Task: estimate the r²SCAN+D3(BJ) result for triclinic NbS$_8$TaW$_2$ in P1, triclinic.
Answer: longest distance from Ta to its first shell of neighbours 2.464 Å

Q: What does DFT (PBEsol) give for orthorhombic C$_3$NbTa$_2$ in Immm, orthorhombic (ε_[100] = -2.4%, uniaxial)?
A: The longest distance from Ta to its first shell of neighbours is 2.229 Å and the mean transverse strain is 0.616 %.

Task: estimate the DFT (PBEsol) result for orthorhombic HfTa$_3$ in Cmmm, orthorhombic (ε_[001] = -3%, uniaxial).
Answer: longest distance from Ta to its first shell of neighbours 3.368 Å and mean transverse strain 1.136 %

Q: What does DFT (PBE) give for orthorhombic ordered Ta$_{1.5}$Nb$_{0.5}$O$_5$ in Pmm2, orthorhombic ((001)-plane biaxial strain: +0.5%)?
A: The longest distance from Ta to its first shell of neighbours is 2.424 Å and the strain normal to the (001) plane is -0.308 %.

Task: estimate the DFT (PBEsol) result for Ta3Nb4N7 in C2/m (at 6 GPa).
Answer: longest distance from Ta to its first shell of neighbours 2.168 Å and change in volume -1.686 %

Q: What does DFT (PBE) give for monoclinic O$_8$Ta$_3$V in P2/m, monoclinic ((001)-plane biaxial strain: +2%)?
A: The longest distance from Ta to its first shell of neighbours is 2.150 Å and the strain normal to the (001) plane is -2.437 %.

Q: What does DFT (r2SCAN) give for V2HfTa2C5 in Immm (-0.8% biaxial strain in the (010) plane)?
A: The longest distance from Ta to its first shell of neighbours is 2.248 Å and the strain normal to the (010) plane is 0.317 %.

Q: What does PBE+D3(BJ) give for monoclinic Mo$_3$S$_5$TaTe$_3$ in Pm, monoclinic ((001)-plane biaxial strain: -3.6%)?
A: The longest distance from Ta to its first shell of neighbours is 2.385 Å and the strain normal to the (001) plane is 1.633 %.

Q: What does DFT (PBEsol) give for TiTaNbN3 in Pmm2 (-2% uniaxial strain along [001])?
A: The longest distance from Ta to its first shell of neighbours is 2.193 Å and the mean transverse strain is 0.482 %.

Task: estimate the DFT (PBEsol) result for monoclinic ordered Ta$_{0.6}$Nb$_{0.4}$C in Cm, monoclinic (ε_[001] = +1.5%, uniaxial).
Answer: longest distance from Ta to its first shell of neighbours 2.286 Å and mean transverse strain -0.508 %

Task: estimate the DFT (PBE) result for orthorhombic Ge$_4$TaTi in F222, orthorhombic ((100)-plane biaxial strain: -0.5%).
Answer: longest distance from Ta to its first shell of neighbours 2.919 Å and strain normal to the (100) plane 0.289 %

Task: estimate the DFT (PBEsol) result for TaW2 in Fmmm.
Answer: longest distance from Ta to its first shell of neighbours 2.782 Å

Q: What does DFT (PBE) give for orthorhombic N$_2$TaW in Pmm2, orthorhombic ((010)-plane biaxial strain: +1%)?
A: The longest distance from Ta to its first shell of neighbours is 2.240 Å and the strain normal to the (010) plane is -0.613 %.

Task: estimate the DFT (r2SCAN) result for monoclinic LaO$_6$Pb$_2$Ta in C2/m, monoclinic ((001)-plane biaxial strain: +2.4%).
Answer: longest distance from Ta to its first shell of neighbours 2.025 Å and strain normal to the (001) plane -3.785 %

Task: estimate the DFT (PBE) result for orthorhombic ordered Ta$_{0.25}$Nb$_{0.75}$N in Pmm2, orthorhombic (ε_[010] = +1.5%, uniaxial).
Answer: longest distance from Ta to its first shell of neighbours 2.242 Å and mean transverse strain -0.261 %

Q: What does DFT (PBEsol) give for NiTa2O6 in P-1 (-1% biaxial strain in the (001) plane)?
A: The longest distance from Ta to its first shell of neighbours is 2.300 Å and the strain normal to the (001) plane is 0.823 %.

Task: estimate the DFT (r2SCAN) result for monoclinic Ru$_6$Ta$_5$Ti in P2/m, monoclinic (at p = 12 GPa).
Answer: longest distance from Ta to its first shell of neighbours 2.891 Å and change in volume -4.082 %

Q: What does DFT (PBEsol) give for TaNb2CN2 in Immm (+1.5% biaxial strain in the (001) plane)?
A: The longest distance from Ta to its first shell of neighbours is 2.232 Å and the strain normal to the (001) plane is -1.118 %.

Task: estimate the DFT (PBE) result for TaNbSe3 in P21/m (+3% uniaxial strain along [010]).
Answer: longest distance from Ta to its first shell of neighbours 2.737 Å and mean transverse strain -0.708 %

Task: estimate the DFT (PBE) result for Ta2AsP in Imm2.
Answer: longest distance from Ta to its first shell of neighbours 2.625 Å

Q: What does DFT (PBE) give for monoclinic AgTa$_3$W$_4$ in Pm, monoclinic (at p = 5 GPa)?
A: The longest distance from Ta to its first shell of neighbours is 3.243 Å and the change in volume is -2.059 %.

Task: estimate the DFT (PBE) result for orthorhombic S$_{10}$Ta$_3$V in Pmm2, orthorhombic (at p = 4 GPa).
Answer: longest distance from Ta to its first shell of neighbours 2.615 Å and change in volume -4.366 %

Q: What does DFT (r2SCAN) give for orthorhombic LaSe$_4$Ta in Cmc2$_1$, orthorhombic?
A: The longest distance from Ta to its first shell of neighbours is 2.827 Å.

Q: What does r²SCAN+D3(BJ) give for TaNb2VO10 in Pm (-0.75% uniaxial strain along [100])?
A: The longest distance from Ta to its first shell of neighbours is 2.164 Å and the mean transverse strain is 0.298 %.